| Formula | Case | Method | Remark | Result |
|---|---|---|---|---|
| gaseous Ni(NMe2) | name: (dimethylamido)nickel | binary-encounter-Bethe (BEB) theory on Hartree-Fock orbitals with an ωB97M-V threshold | not checked against measurements; its ionization threshold is unsure; Hartree-Fock's electronic state may differ from DFT's | electron-impact ionization rate constant (Maxwellian EEDF, Te = 2 eV) 1e-15 m³/s; electron-impact ionization rate constant (Maxwellian EEDF, Te = 3 eV) 5e-15 m³/s; electron-impact ionization rate constant (Maxwellian EEDF, Te = 5 eV) 2.2e-14 m³/s; electron-impact ionization rate constant (Maxwellian EEDF, Te = 10 eV) 8.8e-14 m³/s |
| the gas-phase dissociative electron attachment e⁻ + SiMe3(OMe) → SiMe3 + OCH3⁻ | - | ωB97M-V//ωB97X-D3(BJ) | not checked against measurements | thermodynamic threshold energy at 0 K 3.61 eV |